According to ωB97M-V/SMD//B3LYP-D4 with no outer waters, the aqueous conversion of [Hf(C3H2O4)(OH)4]²⁻ (octahedral, singlet, ligand bound by 2 carboxyl O) to [Hf(C3H2O4)(OH)4(H2O)]²⁻ (octahedral, singlet, ligand bound by 1 carboxyl O) (balanced by liquid water; ligand, in any protonation state: malonate) (remark: not checked against measurements) has a standard Gibbs energy change at 25 °C of 35.2 kJ/mol.